P-for-Ru substitution in amorphous Ru37Ta37N26 (avg. over sites) was studied in RPBE on r2SCAN geometries (remark: not checked against measurements; a learned potential made the glass; only 2 sites gave a value; sites were chosen for an easy hop of the host's atom), where its activation barrier for a jump into an adjacent vacant Ru site equals 1.34 eV.